DFT results

We ran HSE06 on As2MnPdSr (space group I-4m2) and found that its electronic DOS in a window of about ±0.2 eV centered on the Fermi energy is 0.319 states/eV per atom, its electron spin polarization in an energy window around E_F is -10.77 % and its largest single-site spin moment (m_max) is 4.135 μ_B. We ran HSE06 on the V_Tl^{0} defect in F6Fr2NaTl (space group Fm-3m) (supercell of 40 atoms) and found that its calculated max. energy gap near E_F is 5.247 eV and its net spin magnetisation per cell is 3 μ_B.